Computed values

r²SCAN+U predicts that orthorhombic titanium(III) oxide (Pbcn, no. 60) has a calculated density of 4.57 g/cm3 and a ΔE vs. competing phases of 22 meV per atom. As measured, Ti2O3 (trigonal, R-3c) has a density of 4.6 g/cm³.
r²SCAN+rVV10 gives 2H-vanadium diselenide a calculated band gap of 0.31 eV.
HSEsol gives trigonal Pt₂RbS₃ (P3̄m1, no. 164) a formation enthalpy of -0.85 eV/atom.
r²SCAN gives a monoclinic GaMn(010) slab (P2₁, no. 4) a surface energy γ of 1.08 J m⁻².
r²SCAN+U+rVV10 gives monoclinic WCrO₂Cl₄ (C2/m, no. 12) a formation enthalpy of -1.56 eV/atom.
r²SCAN predicts that tetragonal Sn₂InV₉ (P4/mmm, no. 123) has a formation enthalpy of -0.06 eV/atom.
r²SCAN gives triclinic Zn₂FeEr (P1̄, no. 2) (remark: 4f moments left out) a maximum magnetic moment on an individual atom of 2.86 μB, a volume magnetization μ0M of 0.45 T and an abs(P(EF)) of 16 %.
r²SCAN+rVV10 gives Cu2Sn3SiN4 (Cm) a calculated density of 5.19 g/cm3, a ΔE vs. competing phases of 125 meV per atom, an atomization energy per atom of 4.47 eV/atom and an electronic density of states at the Fermi level N(EF) of 0.20 per eV per atom.
r²SCAN gives an orthorhombic Mn₄BiCsTe₃(110) slab (Amm2, no. 38) a surface energy γ of 0.44 J m⁻².
r²SCAN+rVV10 gives tetragonal FeY₄As₄O (I4mm, no. 107) a formation enthalpy of -1.85 eV/atom.
r²SCAN gives trigonal AlGaMn₆Nb₂Hf₂ (P3m1, no. 156) a frequency of the lowest-lying optic mode at the zone centre of 95 cm⁻¹ and a maximum zone-center phonon frequency without the nonanalytic correction of 401 cm⁻¹.
r²SCAN predicts that Hf2MnZn3 (R-3m) has a calculated density of 10.38 g/cm3, an atomization energy per atom of 3.68 eV/atom and an electronic density of states at the Fermi level N(EF) of 0.485 per eV per atom.